Simulation summary

Within r²SCAN+rVV10, HfF4 on Co(0001) with every fcc hollow filled by H (molecularly adsorbed at 1.19 per nm²) is found to have a minimum Hf-H distance between adsorbate Hf and surface H of 2.74 Å and a largest Hf-F bond length change upon adsorption of 0.010 Å.